First-principles data

r2SCAN+D3(BJ) predicts that a neutral vacancy on the Se sublattice (site 3 of 4) in 4Ha-niobium diselenide (36-atom host supercell) (remark: doubtful) has a density of states within about 0.4 eV of the Fermi level of 0.650 states/eV per atom.
PBE0@PBE gives a neutral vacancy on the Te sublattice (site 1 of 3) in monoclinic Cd₂Zn₄S₃Te₃ [Cm, #8] (36-atom host supercell) a calculated widest gap near the Fermi level of 2.646 eV and a calculated gap between filled and empty levels of 2.646 eV.
DFT (PBEsol) predicts that Na4PdPtAs4 [C2/m] (remark: doubtful: it includes the strain energy of another functional's geometry) has an energy of formation of -0.39 eV/atom.
PBE+D3(BJ) gives fcc copper a density of states within about 0.4 eV of the Fermi level of 0.280 states/eV per atom.
DFT (PBE) predicts that the (112̄0) trigonal MnNiSeTe surface [P3m1, #156] (d_slab = 5.8 Å) has a work function of 4.92 eV.
EAM (force field) predicts that monoclinic W₃Mo₄ [C2/m, #12] (remark: without LO-TO splitting) has a top optical phonon of 270 cm-1.
MACE-MPA-0 (machine-learned potential) predicts that the (0001) hexagonal Nb₃Te₄ surface [P6₃/m, #176] (d_slab = 9.1 Å) has a surface energy of 0.70 J/m2.
DFT-LDA predicts that a neutral Pt antisite on the Te site (next to 3 Pd) in rhombohedral PdPtTe₂ [R3m, #160] (28-site supercell, all Δμ = 0 relative to the elemental phases) (remark: doubtful: it includes the strain energy of another functional's geometry) has a defect formation energy of 2.47 eV.
optB86b-vdW gives a neutral Ni-on-Pt antisite in FeCoPtNi [P4/mmm] (32-atom cell, from the pure elements) (remark: doubtful: it includes the strain energy of another functional's geometry) a defect formation energy of 0.29 eV.
DFT-LDA gives the (010) orthorhombic Mg₅ZnO₆ surface [Cmmm, #65] (d_slab = 6.3 Å) an ionization energy of 4.76 eV.
PET-OMat-S (machine-learned potential) predicts that the (001) face of periclase (magnesia) (d_slab = 8.4 Å) has a surface energy of 0.90 J/m2. Measurements on the (001) surface of MgO (Fm-3m) find a surface energy of 1.2 J/m² (rock-salt, (001) face).
r2SCAN0 gives alpha-quartz GeO2 [P3221] a calculated widest gap near the Fermi level of 6.503 eV and a calculated gap between filled and empty levels of 6.503 eV. As measured, it has a band gap of 6.6 eV (hexagonal, quartz type).
HSE06@PBE predicts that the (100) surface of In2SeS [Pmn21] (4.0 Å film) has an ionization energy of 5.82 eV.
DFT (PBEsol) gives the (112̄0) trigonal SnGe₄Si surface [P3m1, #156] (8.2 Å film with H-terminated surfaces) a calculated band gap of 0.93 eV.
PET-OMat-S (machine-learned potential) predicts that a neutral Sc antisite on the Al site in rhombohedral ordered Sc₀.₇₅Al₀.₂₅N [R3̄m, #166] (32-site supercell, all Δμ = 0 relative to the elemental phases) has a defect formation energy of -1.33 eV.
DFT (PBEsol) predicts that Sb replacing Ge in trigonal PbGeCSi [P3m1, #156] (with 11.1% antimony) has a lattice constant a of 3.818 Å, a lattice constant c of 6.343 Å, a mean distance from the doped site to its 3 nearest neighbours of 2.542 Å and a change in volume per atom of 1.775 %.
MACE-MPA-0 (machine-learned potential) gives cubic CsKMnH₆ [F4̄3m, #216] an elastic constant C11 of 36.57 GPa, an elastic constant C12 of 20.19 GPa and an elastic constant C44 of -19.26 GPa.
r2SCAN+D3(BJ) predicts that a sheet of GeAsSe has an electron affinity of 3.72 eV.
r2SCAN meta-GGA predicts that a neutral vacancy on the O sublattice (site 1 of 2) in orthorhombic ordered Ge₀.₅Si₀.₅O₂ [C222₁, #20] (24-site supercell, all Δμ = 0 relative to the elemental phases) has a defect formation energy of 4.24 eV.
PET-OMat-S+D3(BJ) (machine-learned potential) gives NbAs2 [C2/m] an energy of formation of -0.52 eV/atom.
r2SCAN meta-GGA gives the (110) cubic NiCu₂ surface [Fm3̄m, #225] (d_slab = 9.4 Å) a surface energy of 1.48 J/m2.
PET-MAD-S 1.6 (machine-learned potential) predicts that a neutral vacancy on the Cu sublattice in tetragonal Cu₄TiP₂As₂ [P4/mmm, #123] (36-site supercell, all Δμ = 0 relative to the elemental phases) has a defect formation energy of 0.47 eV.
DFT (PBE) predicts that rutile nickel(II) fluoride (biaxially strained by -0.8% in the (001) plane) has a largest spin moment on one atom of 1.645 μB. Experimentally, unstrained NiF2 (rutile, P42/mnm) has an ordered moment of 2 μB (for Ni).
DFT (PBEsol) predicts that MgZn5S2Se3Te [Pm] has a mean electron mass of 0.12 m_e.
DFT (PBEsol) predicts that a 2D sheet of Ge₃H (Br substitution at the outermost H sites) has a calculated smallest direct gap of 0.260 eV.
DFT (PBEsol) predicts that the (001) monoclinic AgAl₃ surface [C2/m, #12] (d_slab = 14.4 Å) has a surface energy of 1.05 J/m2.
PBE+D3(BJ) gives As substituting for C (site 1 of 4) in SnSi3C4 [P3m1] (under -1.5% of biaxial strain in the (0001) plane (on the ordered crystal's own axes), 1 in 16) (remark: doubtful: it includes the strain energy of another functional's geometry) a substitution energy of 3.65 eV.
r2SCAN meta-GGA predicts that Bi substituting for Te in trigonal Te [P3121] (1 in 27) (remark: doubtful: it includes the strain energy of another functional's geometry) has a substitution energy of -0.13 eV.
DFT-LDA predicts that a sheet of PbSnSeS2 (remark: doubtful: it includes the strain energy of another functional's geometry) has an energy of mixing from PbSnSe3 and PbSnS3 as such sheets of 6.424 meV/atom.
DFT (PBE) predicts that Ge replacing P in rhombohedral ordered In₀.₅Ga₀.₅P [R3̄m, #166] (1 out of 14) has a lattice constant a of 3.850 Å, a lattice constant c of 18.70 Å, a mean distance from the doped site to its 6 nearest neighbours of 2.690 Å and a change in volume per atom of 4.487 %.
PET-OMAD-S+D3(BJ) (machine-learned potential) predicts that Ga3PSb2 [I-4m2] has a volume of 24.6 Å³/atom.
DFT (PBE) predicts that BaSrTi2O6 [Fm-3m] (remark: doubtful: it includes the strain energy of another functional's geometry) has an energy of formation of -3.09 eV/atom.